Formula  Space group  Theory  Mean distance from the Sb site to its 3 nearest neighbours [Å]
AsSb  C2/m, #12  DFT-PBEsol  2.794